Calculated properties

Calculations on the (01-12) surface of rhombohedral Bi2CaO6Pd (space group R3) (outermost layer 2 O, subsurface Ca and, on the other side, outermost layer O, subsurface O and 2 Bi) with DFT (r2SCAN) yield a γ_avg of 0.58 J m⁻², an offset of the empty surface band minimum below the bulk CBM of 0.98 eV and a mean tensile surface stress τ (in-plane average) of 0.9 N/m. Calculations on the (001) surface of monoclinic BaN2 (space group C2/c) (outermost layer N, subsurface N and, on the other side, outermost layer Ba, subsurface N) with DFT (r2SCAN) yield a γ_avg of 0.90 J m⁻² and a mean tensile surface stress τ (in-plane average) of -0.3 N/m. Calculations on the (102) surface of Zr3PdPt2In2Ga (space group Amm2) (ending in PdGa over Zr and, on the other side, ending in 2 Pt over 2 Zr) with DFT (r2SCAN) yield a γ_avg of 1.45 J m⁻² and a mean tensile surface stress τ (in-plane average) of 1.9 N/m. With DFT (r2SCAN), we obtain for the (10-10) surface of four-layer hexagonal BaO3Ru (outermost layer 2 O, subsurface BaRu2 and, on the other side, outermost layer Ba2O2, subsurface 2 O) a γ_avg of 1.08 J m⁻² and a mean tensile surface stress τ (in-plane average) of 0.1 N/m. Calculations on the (110) surface of cubic Li23Sr6 (space group Fm-3m) (outermost layer Li11Sr2, subsurface 2 Li and, on the other side, outermost layer 2 Li, subsurface 2 Sr) with DFT (r2SCAN) yield a γ_avg of 0.46 J m⁻² and a mean tensile surface stress τ (in-plane average) of 0.1 N/m. Calculations on the (101) surface of tetragonal AlInLaZn2 (space group I-4m2) (outermost layer Zn, subsurface Al and, on the other side, outermost layer Zn, subsurface In) with DFT (r2SCAN) yield a γ_avg of 1.27 J m⁻² and a mean tensile surface stress τ (in-plane average) of 1.4 N/m. With DFT (r2SCAN), we obtain for the (011) surface of orthorhombic ordered Sr0.75Ca0.25FeO3 (space group Amm2) (outermost layer half a layer of O, subsurface Sr2Fe2O and, on the other side, outermost layer half a layer of O, subsurface SrCaFe2O2, 4 O and O) a γ_avg of 1.08 J m⁻² and a mean tensile surface stress τ (in-plane average) of 0.8 N/m. With DFT (r2SCAN), we obtain for the (100) surface of tetragonal BaF6Mg2 (space group P4/mmm) (outermost layer Mg2F4, subsurface BaF2 and, on the other side, outermost layer BaF2, subsurface Mg2F4) a γ_avg of 0.55 J m⁻², a filled surface-state level above E_v of 0.20 eV and a mean tensile surface stress τ (in-plane average) of 1.1 N/m. Calculations on the (001) surface of monoclinic Hg3S2Te (space group Cc) (outermost layer 2 Hg, subsurface Hg and, on the other side, outermost layer TeS2, subsurface Hg) with r²SCAN+rVV10 yield a γ_avg of 0.52 J m⁻² and a mean tensile surface stress τ (in-plane average) of 0.4 N/m. With r²SCAN+rVV10, we obtain for the (100) surface of tetragonal AgAs2In3Se2 (space group P-4m2) (outermost layer In2AsSe, subsurface AgInAsSe and, on the other side, outermost layer AgInAsSe, subsurface In2AsSe) a γ_avg of 0.63 J m⁻² and a mean tensile surface stress τ (in-plane average) of 0.4 N/m. With r²SCAN+rVV10, we obtain for the (211) surface of zinc blende MgSe (space group F-43m) (outermost layer half a layer of MgSe, subsurface MgSe) a γ_avg of 0.86 J m⁻², a filled surface-state level above E_v of 1.75 eV and a mean tensile surface stress τ (in-plane average) of -0.1 N/m. Calculations on the (0001) surface of hexagonal In3Sn3Y10 (space group P-62m) (outermost layer Y3Sn3, subsurface 2 Y and, on the other side, outermost layer 2 Y, subsurface Y3In3) with DFT (r2SCAN) yield a γ_avg of 1.03 J m⁻² and a mean tensile surface stress τ (in-plane average) of 0.1 N/m. Calculations on the (100) surface of cubic Be5Co (space group F-43m) (outermost layer Be, subsurface 2 Be and, on the other side, outermost layer 2 Be, subsurface Co) with DFT (r2SCAN) yield a γ_avg of 2.62 J m⁻² and a mean tensile surface stress τ (in-plane average) of -0.3 N/m. Calculations on the (100) surface of Cd2Si2AsP3 (space group C2) (ending in half a plane of AsP over CdSi) with DFT (r2SCAN) yield a γ_avg of 0.99 J m⁻², a filled surface-state level above E_v of 0.23 eV, an offset of the empty surface band minimum below the bulk CBM of 0.43 eV and a mean tensile surface stress τ (in-plane average) of 1.5 N/m. Calculations on the (021) surface of orthorhombic B6Nb5 (space group Cmmm) (outermost layer Nb, subsurface Nb, Nb and B and, on the other side, outermost layer Nb, subsurface Nb and B) with DFT (r2SCAN) yield a γ_avg of 4.01 J m⁻² and a mean tensile surface stress τ (in-plane average) of 3.6 N/m. Calculations on the (001) surface of tetragonal ordered Ta0.375Nb0.625 (space group P4/mmm) (outermost layer Nb, subsurface Ta, Nb, Nb, Ta, Nb and Ta and, on the other side, outermost layer Nb, subsurface Ta, Nb and Ta) with DFT (r2SCAN) yield a γ_avg of 2.43 J m⁻² and a mean tensile surface stress τ (in-plane average) of 1.2 N/m. With DFT (r2SCAN), we obtain for the (-221) surface of triclinic S8V7 (space group P-1) (outermost layer V2S2 (out of S8V7), subsurface S8V7 and, on the other side, outermost layer V5S6 (out of S8V7), subsurface S8V7) a γ_avg of 1.34 J m⁻² and a mean tensile surface stress τ (in-plane average) of 0.1 N/m. With DFT (r2SCAN), we obtain for the (100) surface of cubic Ge6Tc7U4 (space group Im-3m) (outermost layer U4Tc2, subsurface Ge and, on the other side, outermost layer Ge, subsurface Tc5Ge4) a γ_avg of 2.16 J m⁻² and a mean tensile surface stress τ (in-plane average) of 2.4 N/m. With DFT (r2SCAN), we obtain for the (0001) surface of hexagonal Ir (space group P6_3/mmc) (outermost layer Ir, subsurface Ir) a γ_avg of 2.44 J m⁻² and a mean tensile surface stress τ (in-plane average) of 4.9 N/m. Calculations on the (100) surface of Y2Mn2Si2C (space group C2/m) (ending in Y over C and, on the other side, ending in Si over Mn) with DFT (r2SCAN) yield a γ_avg of 1.88 J m⁻² and a mean tensile surface stress τ (in-plane average) of 0.8 N/m. With DFT (r2SCAN), we obtain for the (111) surface of cubic AgGaMgPd (space group F-43m) (outermost layer half a layer of Ag, subsurface Ga and, on the other side, outermost layer half a layer of Ag, subsurface Mg) a γ_avg of 1.10 J m⁻² and a mean tensile surface stress τ (in-plane average) of 2.0 N/m. Calculations on the (10-10) surface of hexagonal AgSiTm (space group P-62m) (outermost layer Ag, subsurface Si and, on the other side, outermost layer AgSiTm, subsurface Ag) with DFT (r2SCAN) yield a γ_avg of 1.58 J m⁻² and a mean tensile surface stress τ (in-plane average) of 0.9 N/m. Calculations on the (031) surface of orthorhombic AlCu2S3 (space group Imm2) (outermost layer 3 S, subsurface Cu2Al and, on the other side, outermost layer Cu2Al, subsurface 3 S) with DFT (r2SCAN) yield a γ_avg of 0.64 J m⁻² and a mean tensile surface stress τ (in-plane average) of -0.2 N/m. Measurements on W (Im-3m) find a mean surface energy of 2.765 J/m². Calculations on the (110) surface of cubic W (space group Pm-3n) (outermost layer W, subsurface W) with DFT (r2SCAN) yield a γ_avg of 3.79 J m⁻² and a mean tensile surface stress τ (in-plane average) of 3.5 N/m. Calculations on the (11-20) surface of rhombohedral B6Co12Nd (space group R-3m) (outermost layer 3 Co, subsurface 2 Co and, on the other side, outermost layer NdCo2B2, subsurface 3 Co) with DFT (r2SCAN) yield a γ_avg of 2.60 J m⁻² and a mean tensile surface stress τ (in-plane average) of 1.2 N/m. With DFT (r2SCAN), we obtain for the (110) surface of cubic Fe4NbTi (space group F-43m) (outermost layer half a layer of Fe, subsurface TiNbFe2) a γ_avg of 2.68 J m⁻² and a mean tensile surface stress τ (in-plane average) of 1.7 N/m. Calculations on the (110) surface of monoclinic Hg3S2Se (space group Cc) (outermost layer Se, subsurface Hg and Se and, on the other side, outermost layer Hg, subsurface S and Hg) with r²SCAN+rVV10 yield a γ_avg of 0.43 J m⁻² and a mean tensile surface stress τ (in-plane average) of 0.1 N/m. Calculations on the (001) surface of monoclinic CN2O3Ti6 (space group C2/m) (outermost layer half a layer of N, subsurface Ti, O, Ti and C and, on the other side, outermost layer half a layer of N, subsurface Ti, O, Ti and N) with DFT (r2SCAN) yield a γ_avg of 2.36 J m⁻² and a mean tensile surface stress τ (in-plane average) of 2.6 N/m. Calculations on the (210) surface of cubic ordered AlSb0.75As0.25 (space group P-43m) (outermost layer Al, subsurface 2 Sb and, on the other side, outermost layer Al, subsurface SbAs) with r²SCAN+rVV10 yield a γ_avg of 1.01 J m⁻², an offset of the empty surface band minimum below the bulk CBM of 0.29 eV and a mean tensile surface stress τ (in-plane average) of 2.0 N/m. Calculations on the (11-21) surface of YMgIn (space group P-62m) (ending in MgIn over Y and, on the other side, ending in 2 In over 2 Y) with DFT (r2SCAN) yield a γ_avg of 1.09 J m⁻² and a mean tensile surface stress τ (in-plane average) of 0.6 N/m. With DFT (r2SCAN), we obtain for the (0001) surface of hexagonal Au5Sr (space group P6/mmm) (outermost layer SrAu2, subsurface 3 Au and, on the other side, outermost layer 3 Au, subsurface SrAu2) a γ_avg of 0.90 J m⁻² and a mean tensile surface stress τ (in-plane average) of 1.6 N/m. With DFT (r2SCAN), we obtain for the (10-11) surface of hexagonal InSnZr6 (space group P-6m2) (outermost layer 2 Zr, subsurface 2 Zr and ZrSn and, on the other side, outermost layer ZrIn, subsurface ZrSn) a γ_avg of 1.80 J m⁻² and a mean tensile surface stress τ (in-plane average) of 1.9 N/m.